Crystal & Symmetry & Case & Functional & Remark & Formation energy [eV] \\
\hline
trigonal SrSn$_{2}$Te$_{3}$ & P$\bar{3}$m1, No. 164 & neutral antisite Te on the Sn sublattice (Te$_\text{Sn}$), 24-atom simulation cell, with respect to the elemental phases & PBEsol & - & 1.89 \\
monoclinic Cd$_{4}$HfSnO$_{8}$ & P2/m, No. 10 & neutral vacancy on the Cd sublattice (V$_\text{Cd}$) (site 2 of 2), 28-atom simulation cell, with respect to the elemental phases & r²SCAN & - & 5.29 \\
Mg2Cd2S3Te & R3m & neutral Cd vacancy (site 1 of 2), 32-atom cell, from the pure elements & r2SCAN+D3(BJ) & doubtful: it includes the strain energy of another functional's geometry & 4.11 \\
tetragonal Ba$_{2}$LaTi$_{2}$O$_{7}$ & I4/mmm, No. 139 & neutral vacancy on the Ti sublattice (V$_\text{Ti}$), 24-atom simulation cell, with respect to the elemental phases & PBEsol & - & 9.25 \\
trigonal Hf$_{2}$ZrTiS$_{8}$ & P3m1, No. 156 & neutral antisite Zr on the Hf sublattice (Zr$_\text{Hf}$) (site 1 of 2), 36-atom simulation cell, with respect to the elemental phases & MACE-MPA-0+D3(BJ) (machine-learned potential) & - & 0.22 \\
rhombohedral Y$_{3}$AlO$_{6}$ & R$\bar{3}$, No. 148 & neutral vacancy on the Al sublattice (V$_\text{Al}$) (site 1 of 2), 40-atom simulation cell, with respect to the elemental phases & PET-OMat-S (machine-learned potential) & - & 12.10 \\
trigonal SnGeSSe$_{3}$ & P3m1, No. 156 & neutral antisite S on the Sn sublattice (S$_\text{Sn}$) (next to 3 S and 3 Se), 36-atom simulation cell, with respect to the elemental phases & MS-PBEl & doubtful: it includes the strain energy of another functional's geometry & 2.64 \\
ZnPo & F-43m & neutral Po-on-Zn antisite, 32-atom cell, Po-rich & HSE06 & doubtful: it includes the strain energy of another functional's geometry & 2.65 \\
tetragonal YFeSi & P4/nmm, No. 129 & neutral vacancy on the Y sublattice (V$_\text{Y}$), 24-atom simulation cell, with respect to the elemental phases & WC & doubtful: it includes the strain energy of another functional's geometry & 3.76 \\
monoclinic RbGaP & C2/m, No. 12 & neutral vacancy on the Ga sublattice (V$_\text{Ga}$), 36-atom simulation cell, with respect to the elemental phases & r2SCAN+D4 & - & 2.59 \\
orthorhombic Hf$_{3}$PdNiSi$_{3}$ & Amm2, No. 38 & neutral antisite Pd on the Hf sublattice (Pd$_\text{Hf}$) (next to 6 Hf, 4 Pd and 5 Si), 48-atom simulation cell, with respect to the elemental phases & HSE06 & doubtful: it includes the strain energy of another functional's geometry & 1.34 \\
Hf3Au2CuAl3 & P31m & neutral Au-on-Al antisite, 27-atom cell, from the pure elements & r2SCAN-L & doubtful: it includes the strain energy of another functional's geometry & 0.01 \\